| compound | space group | system | theory | HSE06 site-to-site O 1s BE range (max − min) [eV] |
|---|---|---|---|---|
| distrontium cerium oxide (Sr₂CeO₄) | Pbam | - | HSE06, with a core hole | 0.06 |
| distrontium stannate (Sr₂SnO₄) | Cmce | - | HSE06, with a core hole | 0.70 |
| GaTiTaO6 | P42nm | - | HSE06, with a core hole | 0.16 |
| Ce2ThO6 | Immm | - | HSE06, with a core hole | 0.07 |
| AlVMoO₇ | Pnma | element: O | HSE06, with a core hole | 0.39 |
| Hf₂TiO₆ | Pbcn | element: O | HSE06, with a core hole | 0.10 |
| AlNb₃O₉ | Pmc2₁ | - | HSE06, with a core hole | 0.97 |
| Cs2CeO3 | Cmc21 | - | HSE06, with a core hole | 0.12 |